{"compound": "Ga2CuIr", "space_group": "P4/mmm, #123", "method": "optB88-vdW", "remark": "doubtful: it relaxed to a cell whose proportions differ from the given one's by over 8%", "energy of formation [eV/atom]": -0.16}
{"compound": "TaNbIr6", "space_group": "Fm-3m", "method": "PET-OMAD-S (machine-learned potential)", "energy of formation [eV/atom]": -0.65}
{"compound": "InGa2PBi2", "space_group": "I-4m2, #119", "method": "r2SCAN", "energy of formation [eV/atom]": -0.06}
{"compound": "W3Nb", "space_group": "Pm-3m, #221", "method": "r2SCAN", "energy of formation [eV/atom]": 0.55}
{"compound": "smithsonite (ZnCO3)", "space_group": "R-3c", "method": "r2SCAN", "remark": "doubtful: it includes the strain energy of another functional's geometry", "energy of formation [eV/atom]": -1.60, "experimental value": "formation enthalpy -812.78 kJ/mol, or -1.6848 eV/atom (smithsonite, 298 K)"}
{"compound": "Ga2AlPSb2", "space_group": "I-4m2", "method": "PBEsol", "energy of formation [eV/atom]": -0.15}
{"compound": "NbVN2", "space_group": "P-6m2, #187", "method": "r2SCAN", "energy of formation [eV/atom]": -1.22}
{"compound": "GaAl2PSb2", "space_group": "Cm", "method": "PBEsol", "energy of formation [eV/atom]": -0.22}
{"compound": "AlTa3C", "space_group": "Pm-3m, #221", "method": "PET-OMAD-S (machine-learned potential)", "energy of formation [eV/atom]": -0.29}
{"compound": "IrCuAl4", "space_group": "I422", "method": "PBEsol", "energy of formation [eV/atom]": -0.43}
{"compound": "TiWVC", "space_group": "P63mc", "method": "PBEsol", "energy of formation [eV/atom]": -0.17}
{"compound": "Nb2BAs", "space_group": "P63/mmc, #194", "method": "PBEsol", "energy of formation [eV/atom]": -0.76}